DFT results

Within DFT (r2SCAN), a 2D slab of Nb2 Pd1 Se6 (at the lattice parameters of PdNb2S6) is found to have a density of states N(E) averaged over approximately EF ± 0.2 eV of 0.193 states/eV per atom. rhombohedral Ca2 O6 Ta1 Ti1 (R3) was studied in DFT (r2SCAN), where its density of states N(E) averaged over approximately EF ± 0.2 eV equals 0.262 states/eV per atom. Within v2-sregTM, trigonal Fe1 Pd2 Ru1 (P3m1) is found to have a density of states N(E) averaged over approximately EF ± 0.2 eV of 0.938 states/eV per atom, an avg. Fermi velocity vF of 3.571 10⁵ m/s, a DOS spin polarization near EF of 12.52 % and a maximum local spin moment of 2.421 μB. Within DFT (r2SCAN), orthorhombic Ga1 Ir4 Mn3 (Pmmm) ((001)-plane biaxial strain: -1.6%) is found to have a density of states N(E) averaged over approximately EF ± 0.2 eV of 0.702 states/eV per atom, a DOS spin polarization near EF of 22.49 % and a maximum local spin moment of 3.404 μB. Within DFT (LDA), orthorhombic B4 V1 W1 (Pmmm) (+2% strain along [100], no Poisson relaxation) is found to have a density of states N(E) averaged over approximately EF ± 0.2 eV of 0.464 states/eV per atom. V5CoSi2 (P-4m2) was studied in DFT (r2SCAN), where its density of states N(E) averaged over approximately EF ± 0.2 eV equals 0.732 states/eV per atom, its Hill-averaged shear modulus GH equals 123.8 GPa, its isotropic Young's modulus in the Voigt–Reuss–Hill (VRH) scheme equals 312.3 GPa, its elastic stiffness constant C11 equals 365.7 GPa, its elastic stiffness constant C12 equals 154.0 GPa and its elastic stiffness constant C13 equals 113.7 GPa. Within HSE06+D3(BJ), trigonal Mo1 Nb1 S6 Ti1 (P3m1) is found to have a density of states N(E) averaged over approximately EF ± 0.2 eV of 0.256 states/eV per atom. Within r2SCAN+rVV10, hexagonal Mn1 S2 (P6_3mc) (ε_biax = -3.6% in the (0001) plane, all other strains zero) is found to have a density of states N(E) averaged over approximately EF ± 0.2 eV of 0.155 states/eV per atom, a DOS spin polarization near EF of -18.58 %, a maximum local spin moment of 3.018 μB and a mean biaxial stress (tension positive) of -6.949 GPa. In experiments on unstrained Mn1 S2 (Pa-3), the ordered moment is 5 μB (for Mn, 4.2 K). Within hybrid DFT (HSE06), In4SnC2Se (P-6m2) is found to have a density of states N(E) averaged over approximately EF ± 0.2 eV of 0.120 states/eV per atom. Within DFT (r2SCAN), cubic In1 O1 Sc3 (Pm-3m) (+1% strain applied along the [111] axis) is found to have a density of states N(E) averaged over approximately EF ± 0.2 eV of 0.669 states/eV per atom, an energy relative to the unstrained structure of 0.891 meV per atom and a σ (uniaxial, tension positive) of 1.690 GPa. orthorhombic Co1 Ni1 Zn1 Zr1 (F222) ((110)-plane biaxial strain: +3%) was studied in DFT (LDA), where its density of states N(E) averaged over approximately EF ± 0.2 eV equals 0.627 states/eV per atom and its avg. Fermi velocity vF equals 3.435 10⁵ m/s. Within SCAN+rVV10, orthorhombic B4 Ta3 (Immm) (ε_biax = +2.4% in the (001) plane, all other strains zero) is found to have a density of states N(E) averaged over approximately EF ± 0.2 eV of 0.273 states/eV per atom, an energy relative to the unstrained structure of 25.68 meV per atom and a mean biaxial stress (tension positive) of 16.02 GPa. tetragonal Au5 Hf1 Zn4 (P4/mmm) ((001)-plane biaxial strain: +2%) was studied in DFT-PBEsol, where its density of states N(E) averaged over approximately EF ± 0.2 eV equals 0.400 states/eV per atom and its mean biaxial stress (tension positive) equals 1.509 GPa. Within DFT (r2SCAN), monoclinic Ni3 Pd1 Sn3 (Cm) is found to have a density of states N(E) averaged over approximately EF ± 0.2 eV of 0.586 states/eV per atom. Within TM, tetragonal C2 Cr3 (P4/mbm) (at the lattice parameters of Cr3B2) is found to have a density of states N(E) averaged over approximately EF ± 0.2 eV of 0.973 states/eV per atom. trigonal Co1 Pd2 Pt1 Si5 (P3m1) (+1.5% strain applied along the [0001] axis) was studied in AM05, where its density of states N(E) averaged over approximately EF ± 0.2 eV equals 0.369 states/eV per atom. tetragonal As2 In5 N3 (I4/mmm) was studied in DFT (r2SCAN) (remark: doubtful: the k-mesh, or the interpolation on it, may be too coarse), where its density of states N(E) averaged over approximately EF ± 0.2 eV equals 0.390 states/eV per atom. Within hybrid DFT (HSE06), monoclinic Al2 Co3 Ni1 (Cm) is found to have a density of states N(E) averaged over approximately EF ± 0.2 eV of 0.243 states/eV per atom, a DOS spin polarization near EF of -9.38 % and a maximum local spin moment of 1.842 μB. Within rev-vdW-DF2, trigonal Nb1 Se2 Te2 Ti1 (P3m1) is found to have a density of states N(E) averaged over approximately EF ± 0.2 eV of 0.615 states/eV per atom. monoclinic Hf2 Se3 Te3 Ti1 (Cm) was studied in hybrid DFT (HSE06), where its density of states N(E) averaged over approximately EF ± 0.2 eV equals 0.088 states/eV per atom. Within TM, monoclinic Nb1 S4 Se2 Sn2 (C2/m) ((001)-plane biaxial strain: -1.5%) is found to have a density of states N(E) averaged over approximately EF ± 0.2 eV of 0.245 states/eV per atom. Within SCAN+rVV10, Sc3C2 (R-3m) is found to have a density of states N(E) averaged over approximately EF ± 0.2 eV of 0.278 states/eV per atom. Within DFT-PBEsol, TiAu8 (I4/mmm) is found to have a density of states N(E) averaged over approximately EF ± 0.2 eV of 0.727 states/eV per atom. Within vdW-DF2, hexagonal Sn2 Zr1 (P6_422) is found to have a density of states N(E) averaged over approximately EF ± 0.2 eV of 0.448 states/eV per atom.